(0001) surface of β-Si3N4 bearing 6.0 NH2 and 6.0 NH per square nanometer, band of the free N-H stretch of hydrogen-bonded NH2 bonded to Hf and Si (the higher in wavenumber of 2 such; one mode per cell) at the reacting site before the step N-H* + N-Hf(NH2)3* → (N)2Hf(NH2)2* + NH3 (earlier: HfCl4 binds at N-H and loses Cl as HCl, then NH3 replaces the grafted group's Cl with NH2, releasing HCl (three times)), in-plane cell area of 1.5 nm² | DFT-PBEsol (remark: such values missed their lab check in r2SCAN+rVV10) | ν̃_harm: 3468 cm⁻¹
amorphous SiO2 with a surface OH density of 4.1 nm⁻², band of the Si-O stretch of OH bonded to Si (mixed with the Si-O stretch of O bonded to Hf and Si; the higher in wavenumber of 2 such; one mode per cell) at the reacting site after the step O-H* + O-HfI3* → (O)2HfI2* + HI (earlier: HfI4 binds at O-H and loses I as HI), in-plane cell area of 1.5 nm² | DFT-PBEsol (remark: such values missed their lab check in r2SCAN+rVV10; one small patch, and a learned potential made the glass; the product may have lower forms) | ν̃_harm: 1013 cm⁻¹
bare Ru(0001), band of the symmetric Ru-C stretch of CH bonded to two C and Ru (one mode per cell) at the reacting site after the step RuCp2 → C10H9Ru* + H* (RuCp2 dissociates at a C-H bond of a ring), 1.0 nm² cell | DFT-PBEsol (remark: such values missed their lab check in r2SCAN+rVV10; the product may have lower forms) | ν̃_harm: 350 cm⁻¹
hydroxylated monoclinic HfO2(001) (bridging OH density 7.6 nm⁻²), band of the Mo-O stretch of O bonded to Hf and Mo (one mode per cell) at the reacting site after the step O-H* + O-MoO2Cl* → (O)2MoO2* + HCl (earlier: MoO2Cl2 binds at O-H and loses Cl as HCl), in-plane cell area of 1.1 nm² | rev-vdW-DF2 (remark: such values missed their lab check in r2SCAN+rVV10; the product may have lower forms) | ν̃_harm: 806 cm⁻¹